First-principles data

At the r2SCAN with HSE06 band edges level, a fluorine-on-sulfur substitution (FS) in AlAg$_{2}$BS$_{4}$ [I-4] shows a (-/3-) thermodynamic transition level above the valence band edge of 3.15 eV and a (-/3-) thermodynamic transition level below the conduction band edge of 0.07 eV.
At the r2SCAN level, a (111)-oriented CsCl-type CdSc surface (terminated by Cd over Sc) shows a workfunction of 3.82 eV.
At the HSE06 level, a carbon–tin defect pair (CO–SnHf) in monoclinic hafnium oxide shows an E$_{b}$ (E$_{F}$ at midgap, positive if bound) of 1.22 eV and an E$_{b}$ (neutral defects, positive if bound) of 0.89 eV.
According to r2SCAN+U, a (100)-oriented calcium manganese pyrophosphate surface [P-1] (terminated by O over O, from the bulk band edges) has an electron affinity (EA) of 2.56 eV.
At the DD-RSH-CAM level, interstitial hydrogen ($\mathrm{H_{i}}$) in SnCu$_{4}$P$_{10}$ [R3m] shows a (+/0) thermodynamic transition level above the valence band edge of 0.97 eV and a (+/0) thermodynamic transition level below the conduction band edge of 0.01 eV.
According to r2SCAN with HSE06 band edges, a beryllium-on-boron substitution (BeB) in silver orthoborate [R-3c] (remark: further charges may be stable) has a no. of unpaired electrons for defect charge 0 of 1 and a no. of unpaired electrons for defect charge -1 of 0.00.
According to r2SCAN, a (0001)-oriented InRu$_{4}$Zr$_{3}$ surface [R-3m] (terminated by half a plane of In over Ru) has a surface energy of 2.21 J/m2.
At the r2SCAN level, a (100)-oriented YBO$_{2}$Se surface [Cmc2$_{1}$] (terminated by YBO$_{2}$Se over YBO$_{2}$Se, from the bulk band edges) shows an IP of 5.07 eV.
At the HSE06 level, a (001)-oriented TiSmO$_{3}$Cl surface [C2/m] (terminated by Cl over Sm, from the bulk band edges) (remark: 4f levels left out) shows an electron affinity (EA) of 3.32 eV.
At the r2SCAN+rVV10 with HSE06 band edges level, Sc vacancy in ScSiTe3 [P-31m] (remark: further charges may be stable) shows a (2-/3-) thermodynamic transition level above the valence band edge of 1.21 eV and a (2-/3-) thermodynamic transition level below the conduction band edge of 0.03 eV.
According to r2SCAN, a (01-12)-oriented Al$_{9}$Sr$_{5}$ surface [R-3m] (terminated by Sr over Al and Sr) has a displacement of surface strontium atoms away from the middle of the slab of 0.02 angstrom.
At the r2SCAN with HSE06 band edges level, P on S's site in RuSbS [P21/c] shows a (0/-) thermodynamic transition level above the valence band edge of 0.05 eV and a (0/-) thermodynamic transition level below the conduction band edge of 1.49 eV.
At the r2SCAN level, a dilute zirconium-on-tantalum substitution (ZrTa) in δ-tantalum nitride shows a ΔH$_{sol}$ at saturation of -0.63 eV and a ΔV on adding the solute of 2.6 Å³ per solute atom.
At the r2SCAN level, a (101)-oriented CuMn$_{2}$Ti$_{3}$ surface [P4/mmm] (terminated by TiMn over TiCu) shows a workfunction of 3.56 eV.
At the r2SCAN level, the (111) surface of ScIr2Ga [P4/mmm] (ending in ScIr2Ga over ScIr2Ga) shows a surface energy of 1.77 J/m2.
According to r2SCAN with HSE06 band edges, a cobalt-on-indium substitution (CoIn) in ordered In$_{1.5}$Al$_{0.5}$O$_{3}$ [R-3] (at the chemical potential limit most favorable to the defect) (remark: further charges may be stable) has a formation energy (E$_{F}$ = E$_{g}$/2) of 1.09 eV.